Calculated properties

Q: What does DFT (r2SCAN) give for AlAgGeO₄ (#82)?
A: The rms displacement at 298 K (O, c) is 0.116 Å and the rms displacement at 298 K (O, perpendicular to c) is 0.101 Å.

Q: What does DFT (r2SCAN) give for Th₃N₄ (#166)?
A: The rms displacement at 298 K (Th, c) is 0.067 Å, the rms displacement at 298 K (Th, perpendicular to c) is 0.069 Å, the rms displacement at 298 K (N, c) is 0.093 Å and the rms displacement at 298 K (N, perpendicular to c) is 0.093 Å.